DFT results

* aminated m-HfO2(001) carrying 3.8 μ2-NH2 and 3.8 μ2-OH per nm², band of the antisymmetric N-H stretch of NH2 bonded to two Hf (2 modes per cell) at the reacting site before the step N-H* + MoO2Cl2 → N-MoO2Cl* + HCl, supercell cross-section 1.1 nm²: r2SCAN+rVV10 (remark: such values missed their lab check in r2SCAN+rVV10) ω_harm (intensity-weighted mean) 3556 1/cm, anharmonic frequency (Morse estimate) 3399 1/cm, harmonic frequency with H replaced by D 2617 1/cm